## reaction in water in which H<sub>2</sub>O<sub>2</sub>, acting with HF, oxidizes the Ge–Si bond of Ge(OH)<sub>3</sub>-SiH<sub>3</sub> (a molecular model of SiGe), 3 additional explicit water molecules, 1 M preassociated etchant, stepwise oxidation
r2SCAN-D4/SMD//B3LYP-D4 results
remark: this method missed its lab check; in ωB97M-V/SMD it lies below a neighboring minimum, so is no barrier from that side
Gibbs free energy of TS3 (2 H transfers) relative to the separated reactants at 25 °C: -2.8 kJ/mol

## F⁻-induced Si–O bond scission in the SiO<sub>2</sub> model cluster SiF<sub>3</sub>-OSiH<sub>3</sub> in water, with 4 extra explicit water molecules and 1 M etchant, via an associative route
ωB97M-V/SMD//B3LYP-D4 results
remark: this method missed its lab check; in ωB97M-V/SMD it lies below a neighboring minimum, so is no barrier from that side
Gibbs free energy of TS3 (2 H transfers) relative to the separated reactants at 25 °C: -1.9 kJ/mol
ΔG(isolated reactants → H-transfer TS4) at 25 °C: -7.6 kJ/mol

## the aqueous cleavage of the Si-Si bond of Si(SiH3)(OH)2-SiH3 (a cluster model of silicon) by HF, 6 further explicit waters, etchant at 1 mol/L, associative path
ωB97M-V/SMD//B3LYP-D4 results
remark: this method missed its lab check; in ωB97M-V/SMD it lies below a neighboring minimum, so is no barrier from that side
Gibbs free energy of TS3 (H transfer) relative to the separated reactants at 25 °C: 46.3 kJ/mol

## Ge–Si bond oxidation in Ge(OH)<sub>3</sub>-SiH<sub>3</sub> (SiGe model cluster) by aqueous HO<sub>2</sub>⁻, 1 M etchant, +3 explicit H2O, multi-step oxidation
r2SCAN-D4/SMD//B3LYP-D4 results
remark: this method missed its lab check
relative Gibbs free energy G<sub>rel</sub> of TS3 versus separated reactants, Ge-O formation and O-O bond breaking, 25 °C: -20.9 kJ/mol

## aqueous Si-N bond scission in Si(SiH<sub>3</sub>)<sub>2</sub>(NH<sub>2</sub>)-NHSiH<sub>3</sub>, a silicon-rich nitride cluster, by HF, with 3 extra explicit water molecules and 1 M etchant, via an associative route
LC-ωPBE-D3(BJ)/SMD//B3LYP-D4 results
remark: this method missed its lab check; no saddle was found, so a constrained structure stands in for it; in ωB97M-V/SMD it lies below a neighboring minimum, so is no barrier from that side
G<sub>rel</sub> of the 3rd TS (Si-N bond-breaking step, T = 25 °C, zero at isolated reactants): -0.5 kJ/mol

## NH<sub>3</sub>-assisted hydrolysis of the B-O bond in BF<sub>2</sub>-OSi(OH)<sub>3</sub> (a borosilicate glass cluster model) in aqueous solution, with 3 extra explicit water molecules and 1 M etchant, via an associative route
ωB97M-V/C-PCM//B3LYP-D4 results
remark: this method missed its lab check; no saddle was found, so a constrained structure stands in for it
G<sub>rel</sub> of the 3rd TS (B-O bond-breaking step, T = 25 °C, zero at isolated reactants): 7.9 kJ/mol

## oxidation of the Zn–S bond in the ZnS cluster model Zn(OH)(H<sub>2</sub>O)<sub>2</sub>-SH by Br<sub>2</sub> in aqueous solution, 1 M etchant, +3 explicit H2O, multi-step oxidation
ωB97M-V/C-PCM//B3LYP-D4 results
remark: this method missed its lab check; the vibrations don't confirm a saddle; includes the metal's uptake of water; the metal may hold too few waters
ΔG‡ for Zn-Br bond formation via TS3 measured from the separated reactants at 25 °C: -150.3 kJ/mol

## Si–C bond scission in Si(OH)<sub>3</sub>-CH<sub>3</sub>, a molecular model of low-k organosilicate glass, via acidic hydrolysis with H<sub>3</sub>O⁺ in water, 4 extra explicit H2O, [etchant] = 1 M, dissociative mechanism
ωB97M-V/C-PCM//B3LYP-D4 results
remark: this method missed its lab check; no saddle was found, so a constrained structure stands in for it; probably too high, as the hydronium must stay beside the bond
Gibbs free energy at 25 °C of the 3rd activated complex (Si-O bond making plus 2 hydrogen transfers) minus that of the isolated reactants: 138.2 kJ/mol

## Si–Si bond breaking by F⁻ attack on SiH<sub>2</sub>F-SiH<sub>3</sub> in water (cluster model for Si), with 3 extra explicit water molecules and 1 M etchant, via an associative route
ωB97M-V/C-PCM//B3LYP-D4 results
remark: this method missed its lab check; no saddle was found, so a constrained structure stands in for it
ΔG‡ for Si-O bond formation via TS3 measured from the separated reactants at 25 °C: 50.4 kJ/mol

## NH<sub>3</sub>-assisted hydrolysis of the Si–N bond in the SiCN cluster model Si(CH<sub>2</sub>SiH<sub>3</sub>)(OH)<sub>2</sub>-NHSiH<sub>3</sub> in aqueous solution, with 3 extra explicit water molecules and 1 M etchant, via an associative route
ωB97M-V/C-PCM//B3LYP-D4 results
remark: this method missed its lab check; in ωB97M-V/SMD it lies below a neighboring minimum, so is no barrier from that side
G<sub>rel</sub> of the 3rd TS (Si-N bond-breaking step, T = 25 °C, zero at isolated reactants): 41.6 kJ/mol